Calculated properties

Compound & System & Functional & Remark & Result \\
\hline
reduced-density amorphous InGaZnO$_4$ (ρ = 4.75 g cm⁻³) & 11 O atoms (those within 4 Å of the defect) at an O vacancy holding one H (charge -1; as H on metal; the missing O was bonded to 1 In, 1 Ga and 1 Zn; nearest metals In at 1.7 Å, Zn at 1.8 Å, Ga at 2.3 Å, In at 3.7 Å and In at 4.2 Å) & DFT (r2SCAN) & not checked against measurements; a learned potential made the glass; metals trap two of the electrons, and in HSE06 such forms are almost never as stable as charge +1; without the cell's charged background, about 0.2 eV higher per unit of positive charge & average initial-state O 1s BE shift vs. the same atoms in the defect-free cell -0.06 eV \\
0.5 ML O(3-fold hollow)/Mo(110)-(2×1) & Cl atom (bonded to 3 Mo of the surface) of reacted Si(nPr)Cl3 (split into C3H7Cl2Si (on O) and Cl (on Mo)), adsorption density 0.89 nm⁻² & r²SCAN on r²SCAN+rVV10 geometries & other products may be lower & net Bader charge of the chlorine atom in the ground state -0.57 e; final-state Bader charge of Cl, including the core-hole charge -0.05 e; adsorbate Bader electron gain in the core-hole state (overstates charge transfer) 0.50 \\